Computed values

AlGaIn2Sb4 in No. 8 by r2SCAN (remark: without LO-TO splitting) → highest phonon wavenumber at q = 0 (without LO–TO splitting) 307 cm-1
PdAu2Zn2 in R-3m, at 3 GPa by r2SCAN (remark: without LO-TO splitting) → highest phonon wavenumber at q = 0 (without LO–TO splitting) 187 cm-1
CaMgRb2Sb2 in No. 115 by r²SCAN+D3(BJ) (remark: without LO-TO splitting) → highest phonon wavenumber at q = 0 (without LO–TO splitting) 225 cm-1
O8ScV2Y in No. 82, +1.5% biaxial strain in the (001) plane by PBEsol (remark: without LO-TO splitting) → highest phonon wavenumber at q = 0 (without LO–TO splitting) 814 cm-1
eta-AuSn4 in No. 68, +1.6% biaxial strain in the (001) plane, other dimensions held by PBEsol (remark: without LO-TO splitting) → highest phonon wavenumber at q = 0 (without LO–TO splitting) 129 cm-1
F6HgMgRb2 in No. 225 by r2SCAN (remark: without LO-TO splitting) → highest phonon wavenumber at q = 0 (without LO–TO splitting) 502 cm-1
Cl6CsGeK in No. 216 by vdW-DF (remark: without LO-TO splitting) → highest phonon wavenumber at q = 0 (without LO–TO splitting) 272 cm-1
CaNi2P2 in No. 139 by HSE06 (remark: without LO-TO splitting) → highest phonon wavenumber at q = 0 (without LO–TO splitting) 372 cm-1